DFT results

r²SCAN predicts that Pd4MgLa2Sb3 (P-4m2, no. 115) has an average La Bader charge of 1.58 e, an average Mg Bader charge of 1.51 e, an average Pd Bader charge of -0.96 e and an average Sb Bader charge of -0.28 e.

r²SCAN+U predicts that Cr5Ba5O14 (C2/m, no. 12) has an average Ba Bader charge of 1.61 e, an average Cr Bader charge of 1.91 e and an average O Bader charge of -1.25 e.

r²SCAN predicts that BiPd2Sc5 (I4/mcm, no. 140) has an average Sc Bader charge of 1.36 e, an average Pd Bader charge of -2.24 e and an average Bi Bader charge of -2.10 e.

r²SCAN+rVV10 predicts that Sr6BiSb2P (P21/c) has an average Sr Bader charge of 1.39 e, an average Bi Bader charge of -2.03 e, an average Sb Bader charge of -2.10 e and an average P Bader charge of -2.13 e.

r²SCAN predicts that RbGdTe2O8 (C2/c) has an average Rb Bader charge of 0.87 e, an average Gd Bader charge of 2.26 e, an average Te Bader charge of 3.42 e and an average O Bader charge of -1.25 e.

r²SCAN predicts that Ac2OC2N4 (C2/c, no. 15) has an average Ac Bader charge of 2.29 e, an average C Bader charge of 1.66 e, an average O Bader charge of -1.45 e and an average N Bader charge of -1.62 e.

r²SCAN predicts that GaPt2Sb (P-6m2, no. 187) has an average Pt Bader charge of -0.79 e, an average Ga Bader charge of 0.79 e and an average Sb Bader charge of 0.79 e.

r²SCAN predicts that MoNbAgO6 (P-31c, no. 163) has an average Ag Bader charge of 0.88 e, an average Nb Bader charge of 2.84 e, an average Mo Bader charge of 2.82 e and an average O Bader charge of -1.09 e.

r²SCAN+rVV10 gives hexagonal antiperovskite BiBa3N an average Ba Bader charge of 1.23 e, an average Bi Bader charge of -1.89 e and an average N Bader charge of -1.79 e.

r²SCAN gives Co6TiP4 (P-6m2, no. 187) an average Ti Bader charge of 1.53 e, an average Co Bader charge of 0.14 e and an average P Bader charge of -0.59 e.

r²SCAN predicts that Ga2Mg2La (I4/mmm, no. 139) has an average La Bader charge of 1.41 e, an average Mg Bader charge of 1.40 e and an average Ga Bader charge of -2.11 e.

r²SCAN predicts that Ni8Zn2As (Immm) has an average Ni Bader charge of -0.04 e, an average Zn Bader charge of 0.25 e and an average As Bader charge of -0.15 e.

r²SCAN predicts that PdYF7 (P21/c, no. 14) has an average Y Bader charge of 2.45 e, an average Pd Bader charge of 1.97 e and an average F Bader charge of -0.63 e.

r²SCAN gives Ta2ZnO6 (Imm2, no. 44) an average Zn Bader charge of 1.37 e, an average Ta Bader charge of 3.06 e and an average O Bader charge of -1.25 e.

r²SCAN+U gives Mg3Cr2Si3O12 (Ia-3d) an average Mg Bader charge of 1.79 e, an average Cr Bader charge of 1.93 e, an average Si Bader charge of 3.30 e and an average O Bader charge of -1.60 e.

r²SCAN predicts that Ga5PdZr (P4/mmm, no. 123) has an average Zr Bader charge of 1.35 e, an average Pd Bader charge of -0.91 e and an average Ga Bader charge of -0.09 e.